First-principles data

1. Ge2SbAuTe5 (P3m1), (11-20) facet, film thickness 4.2 Å: PBEsol VBM depth below vacuum 4.3 eV
2. Sc2InAlGaN5 (Cm): PBE D_calc 5.612 g/cm^3, ⟨dNN⟩ 2.106 Å, a-axis lattice constant 10.28 Å, b-axis lattice constant 3.112 Å, cell parameter along the c axis 7.729 Å, β (conventional cell) 117.3 degrees
3. ordered Ta0.5Nb0.5N (Pmm2): LAK DOS within ~0.4 eV of EF 0.048 states/eV per atom
4. ScIr3, (111) slab, slab thickness of about 9 Å: PBEsol a-axis lattice constant 5.509 Å, ⟨dNN⟩ 2.710 Å, out-of-plane distance between the outermost atoms 6.890 Å
5. IrPt3Si4 (Pm), Mn replacing Ir, 1 out of 4: PBE a-axis lattice constant 5.523 Å, b-axis lattice constant 3.585 Å, cell parameter along the c axis 6.044 Å, average of the 10 shortest interatomic distances from the doping site 2.603 Å, lattice volume change on a per-atom basis -0.890 %
6. brookite TiO2, (0 1 0) facet, film thickness 13.8 Å: AM05 VBM depth below vacuum 7.7 eV; vs experiment: TiO2 (anatase, I41/amd): ionisation energy 7.3 eV (valence band maximum relative to vacuum)
7. HfZr2N3 (I4/mmm): PBE DOS within ~0.2 eV of EF 0.309 states/eV per atom
8. ZrHfCN (R3m), neutral Zr-on-Hf antisite, 28-atom cell, from the pure elements: PBE energy of formation 0.1 eV
9. LuSi2NbO8 (I-4m2): PBEsol a-axis lattice constant 6.592 Å, cell parameter along the c axis 5.926 Å, D_calc 5.829 g/cm^3, ⟨dNN⟩ 1.714 Å, average distance d_avg from Nb to the 8 nearest atoms 2.121 Å
10. ordered Si2.5Ge0.5N4 (Pm), O replacing N (site 1 of 8), 1 out of 16: mBJ computed largest eigenvalue gap in the neighborhood of the Fermi level 3.404 eV, computed energy gap between occupied and unoccupied states 0.000 eV
11. Cu3Zn2Pd (P-3m1): PBE (remark: doubtful: it includes the strain energy of another functional's geometry) mixing energy relative to CuZn and CuPd in the Pm-3m structure -65.69 meV atom⁻¹
12. Sc2CSe (R3m), neutral vacancy on the Sc sublattice (3-fold site), 28-atom supercell, referenced to the pure elements: PBE energy of formation 0.8 eV